{"compound": "Co2CrAl intermetallic", "space_group": "P4/mmm, no. 123", "method": "r²SCAN", "nearest neighbours (Co–Cr) [Å]": 2.43, "nearest neighbours (Co–Al) [Å]": 2.49}